Calculated properties

Within hybrid DFT (HSE06), W$_2$Nb$_5$ [I4/mmm, No. 139] (remark: doubtful: it includes the strain energy of another functional's geometry) is found to have an E$_{form}$ of -0.01 eV/atom.
Within DFT (PBEsol), P substituting for C (site 2 of 8) in Ta5Ti3C8 [R3m] (12.5% P) is found to have a N(E) within ~0.4 eV of E$_F$ of 0.360 states/eV per atom.
Within hybrid DFT (HSE06), O$_{\mathrm{N}}$ in nickel carbodiimide (NiCN$_2$) [Cmcm, No. 63] (sublattice concentration 1/16) is found to have a computed HOMO-LUMO energy gap ΔE$_{HL}$ of 0.870 eV, a net spin magnetization integrated over the cell of 1 μB and a highest spin moment of any atom of 1.553 μB.
A neutral La vacancy in LaGaSe2 [C2] (32-atom cell, from the pure elements) was studied in DFT (r2SCAN), where its E$_f$ equals 6.07 eV.
Within vdW-DF2, neutral v$_{\mathrm{Ti}}$ (next to 2 Al, 2 Mo and 8 Ti) in Al$_3$MoTi$_4$ [Cm, No. 8] (supercell size: 32 atoms) is found to have a N(E) within ~0.4 eV of E$_F$ of 0.964 states/eV per atom.
Within r2SCAN+SOC, BiSn$_2$Ga$_2$ (1 0 0) [P4/mbm, No. 127] (8.5-Å-thick slab) (remark: doubtful: it includes the strain energy of another functional's geometry) is found to have a surface formation energy of 0.35 J m⁻².
Within hybrid DFT (HSE06), CdNa$_2$SiSe$_4$ [I$\bar{4}$2m, No. 121] is found to have a lattice parameter a of 7.596 Å, a c-axis length of 6.704 Å, a calculated density of 4.313 g/cm^3, a mean nearest-neighbor separation of 2.553 Å and a shortest interatomic distance of 2.291 Å.
Within rMS-RPBEl, Sn$_2$ZrHfSe$_8$ [P$\bar{1}$, No. 2] (remark: doubtful: it includes the strain energy of another functional's geometry) is found to have an E$_{form}$ of -0.73 eV/atom.